DFT results

compound & symmetry & method & remark & ω_max(Γ) [cm^-1] \\
\hline
CoNi5 & Cmmm & GGA-PBEsol & without LO-TO splitting & 299 \\
Mg1 O6 Si2 Zn1 & C2/c & SevenNet-l3i5 (machine-learned potential) & without LO-TO splitting & 1033 \\
lutetium pyrosilicate & P21/c & GGA-PBEsol & without LO-TO splitting & 1124 \\
Cu1 Ni8 & I4/mmm & GGA-PBEsol & without LO-TO splitting & 276 \\
Ag2 Cu1 In1 S4 & I-4 & PET-OMAD-S (machine-learned potential) & without LO-TO splitting & 308 \\
Ba1 Ge2 Ni1 & R-3m & GGA-PBEsol & without LO-TO splitting & 218 \\
Ga1 Hf2 N1 & R3m & PET-MAD-S 1.6 (machine-learned potential) & without LO-TO splitting & 525 \\
Ag6 Al1 & C2/m & GGA-PBEsol & without LO-TO splitting & 204 \\
Bi1 Te2 Y3 & C2/m & GGA-PBEsol & doubtful: it relaxed to a cell whose proportions differ from the given one's by over 8%; without LO-TO splitting & 172 \\
Ir1 Mg1 Zn2 & I-4m2 & GGA-PBEsol & without LO-TO splitting & 321 \\
Hf2Ti3CN4 & I4mm & GGA-PBEsol & without LO-TO splitting & 676 \\
Cd2 Rb2 S1 Se2 & C2/m & PET-OMAD-S+D3(BJ) (machine-learned potential) & without LO-TO splitting & 363 \\
Nb1 Ta4 W5 & P4/mmm & PET-MAD-S 1.6 (machine-learned potential) & without LO-TO splitting & 206 \\
Ag4 Ba1 Zn4 & I4/m & GGA-PBEsol & without LO-TO splitting & 223 \\
Au8 Cu1 In2 & Immm & GGA-PBEsol & without LO-TO splitting & 158 \\
Nb4AuSiC2 & P-6m2 & GGA-PBEsol & without LO-TO splitting & 640 \\
Au1 Ca1 In1 Mg1 & Cmc21 & GGA-PBEsol & without LO-TO splitting & 238 \\
As1 Ba4 Br5 & Immm & GGA-PBEsol & without LO-TO splitting & 137 \\
C1 Hf5 N4 & C2/m & GGA-PBEsol & without LO-TO splitting & 631 \\
MgCo2B2 & I4/mmm & GGA-PBEsol & without LO-TO splitting & 578 \\
Ca5Zn4Ga & P4/mmm & GGA-PBEsol & without LO-TO splitting & 190 \\
Ag6 Pt7 & R-3m & EAM (force field) & without LO-TO splitting & 202 \\
strontium orthovanadate & C2 & GGA-PBEsol & without LO-TO splitting & 886 \\
Rb4SeTe & R-3m & PET-MAD-S 1.6 (machine-learned potential) & without LO-TO splitting & 102 \\
Au2 Rh1 Sc3 & P4/mmm & PET-OMat-S (machine-learned potential) & without LO-TO splitting & 268 \\
V11Ir & Immm & GGA-PBEsol & without LO-TO splitting & 305 \\
Au1 Cu1 Zr1 & P-6m2 & MACE-MPA-0 (machine-learned potential) & without LO-TO splitting & 204 \\
Co8 V5 & R-3m & GGA-PBEsol & without LO-TO splitting & 437 \\
Cd5 Se1 Te4 & I-4m2 & Stillinger-Weber (force field) & without LO-TO splitting & 237 \\
Co3Ga2Al2 & R-3m & GGA-PBEsol & without LO-TO splitting & 368 \\
K2TeBr4I2 & C2/m & GGA-PBEsol & without LO-TO splitting & 189 \\
MgZr2Mo & P4/mmm & PET-MAD-S 1.6 (machine-learned potential) & without LO-TO splitting & 227 \\